pristine Al(111) after an uptake of 3.6 F atoms nm⁻², recoil ejection of F from the surface, outermost F atom with 1 F-Al bond to the surface, 7.732 eV recoil along the outward surface normal, 0.83 nm² cell, 0 K, single trajectory
functional: r²SCAN molecular dynamics
maximum attractive force on the departing F atom: 4.12 eV/Å
vertical rise Δz of F at maximum force: 0.45 Å
ejection angle from the surface normal as the F clears the surface: 16 degrees
parallel kinetic energy E<sub>∥</sub> of F on clearing the surface: 0.09 eV
instantaneous kinetic energy of the substrate atoms as the F breaks clear: 0.49 eV
displacement of the most displaced slab atom as the fluorine atom clears the surface: 1.03 Å